Calculated properties

Rb2AsOF5 in I4mm, (100) surface, 11.8 Å film by hybrid DFT (HSE06) → calculated bandgap 5.40 eV